First-principles data

r2SCAN+rVV10 predicts that Cs2Er2PaS6 (C2/m) has a hole mass (along a) of 38 m_e. DFT (r2SCAN) predicts that La3BeCrS7 (P6_3) has a hole mass (in the ab plane) of 1.4 m_e and a hole mass (along c) of 0.81 m_e. r2SCAN+rVV10 gives CaSnSeS (Pmm2) a hole mass (along b) of 0.043 m_e, a hole mass (along a) of 0.069 m_e and a hole mass (along c) of 0.11 m_e. r2SCAN+rVV10 gives K3Tb2SbTe6 (C2/m) a hole mass (at 2° from a) of 0.84 m_e, a hole mass (along b) of 0.93 m_e and a hole mass (at 2° from the normal to the ab plane) of 11 m_e. r2SCAN+rVV10 gives C22H15Cl2O6P (P1) a hole mass (at 4° from [110]) of 3.4 m_e, a hole mass (at 6° from the normal to the ab plane) of 16 m_e and a hole mass (at 5° from [1−10]) of 37 m_e. DFT (r2SCAN) predicts that Rb2CaCuF6 (P4/mmm) has a hole mass (in the ab plane) of 32 m_e and a hole mass (along c) of 1.1 m_e. r2SCAN+rVV10 predicts that K3LaEr2Se6 (C2/m) has a hole mass (along a) of 0.59 m_e, a hole mass (along b) of 0.60 m_e and a hole mass (normal to the ab plane) of 3.2 m_e. DFT (r2SCAN) predicts that melilite-type Sm2Be2GeO7 has a hole mass (in the ab plane) of 25 m_e and a hole mass (along c) of 8.0 m_e. DFT (r2SCAN) predicts that RbNa2TaO4 (I-42m) has a hole mass (in the ab plane) of 5.8 m_e and a hole mass (along c) of 12 m_e. DFT (r2SCAN) gives Na2InO2F (Pmmn) a hole mass (along a) of 0.48 m_e and a hole mass (along b) of 16 m_e. r2SCAN+rVV10 gives DyYGeCl2 (P3m1) a hole mass (in the ab plane) of 0.67 m_e and a hole mass (along c) of 17 m_e. DFT (r2SCAN) predicts that NaCuZnF6 (P-31c) has a hole mass (in the ab plane) of 8.1 m_e. r2SCAN+U+rVV10 predicts that Rb2CrSnCl6 (C2/m) has a hole mass (at 25° from the normal to the ab plane) of 0.88 m_e, a hole mass (along b) of 2.4 m_e and a hole mass (at 5° from [10−1]) of 7.1 m_e. r2SCAN+rVV10 gives RbBaVS4 (P21/m) a hole mass (along b) of 0.66 m_e and a hole mass (along a) of 2.9 m_e. DFT (r2SCAN) predicts that Hf2Ni2AlSb (I-42d) has a hole mass (in the ab plane) of 1.2 m_e and a hole mass (along c) of 1.6 m_e. r2SCAN+U predicts that CaNi2O3(O2) (Pmmn) has a hole mass (along a) of 0.66 m_e, a hole mass (along c) of 17 m_e and a hole mass (along b) of 20 m_e. DFT (r2SCAN) gives Y2Sc4S9 (P-3c1) a hole mass (in the ab plane) of 1.1 m_e and a hole mass (along c) of 0.61 m_e. r2SCAN+rVV10 gives PuIClF (R3m) a hole mass (in the ab plane) of 14 m_e. DFT (r2SCAN) gives Cu3Mg(OH)6Cl2 (R-3m) a hole mass (in the ab plane) of 12 m_e and a hole mass (along c) of 16 m_e. r2SCAN+rVV10 predicts that C4H8BF4N5 (P-1) has a hole mass (at 2° from a) of 1.7 m_e and a hole mass (at 7° from b) of 14 m_e. DFT (r2SCAN) predicts that AgMg2Nb2O8 (P-1) has a hole mass (at 8° from the normal to the bc plane) of 3.3 m_e, a hole mass (at 5° from the normal to the ab plane) of 11 m_e and a hole mass (at 10° from b) of 25 m_e. r2SCAN+U predicts that SrBiMnFeO6 (R3) has a hole mass (in the ab plane) of 1.4 m_e and a hole mass (along c) of 1.5 m_e. r2SCAN+rVV10 gives SrTa2S6 (C2/m) a hole mass (at 18° from the normal to the bc plane) of 0.65 m_e, a hole mass (at 18° from c) of 0.84 m_e and a hole mass (along b) of 0.89 m_e. DFT (r2SCAN) predicts that Cu2SiSe3 (Cc) has a hole mass (at 7° from the normal to the ab plane) of 0.28 m_e, a hole mass (along b) of 1.3 m_e and a hole mass (at 7° from a) of 2.7 m_e. r2SCAN+rVV10 gives BaAl2Se4 (P4/nbm) a hole mass (in the ab plane) of 1.0 m_e and a hole mass (along c) of 1.5 m_e. r2SCAN+rVV10 gives Tl5LaSe4 (C2/m) a hole mass (along b) of 0.22 m_e, a hole mass (at 3° from the normal to the ab plane) of 0.28 m_e and a hole mass (at 3° from a) of 2.1 m_e. DFT (r2SCAN) predicts that SrZn2F6 (C2/m) has a hole mass (along b) of 4.7 m_e and a hole mass (at 15° from the normal to the bc plane) of 5.3 m_e. r2SCAN+rVV10 predicts that CaGe2Br6 (C2/m) has a hole mass (along b) of 1.3 m_e, a hole mass (at 5° from [10−1]) of 1.4 m_e and a hole mass (at 19° from [101]) of 2.0 m_e. DFT (r2SCAN) gives CsTlPuO4 (Imma) a hole mass (along a) of 1.7 m_e. r2SCAN+rVV10 gives PbZnSn2Cl8 (P-1) a hole mass (at 8° from [1−11]) of 1.2 m_e, a hole mass (at 17° from [011]) of 2.0 m_e and a hole mass (at 21° from a) of 3.1 m_e. r2SCAN+rVV10 predicts that C15H17FN2O2 (P-1) has a hole mass (at 12° from [01−1]) of 10 m_e, a hole mass (at 14° from [011]) of 22 m_e and a hole mass (at 18° from the normal to the bc plane) of 42 m_e. r2SCAN+rVV10 gives Ca3CdBr6Cl2 (C2/m) a hole mass (at 14° from the normal to the ab plane) of 1.9 m_e, a hole mass (along b) of 6.1 m_e and a hole mass (at 14° from a) of 9.8 m_e.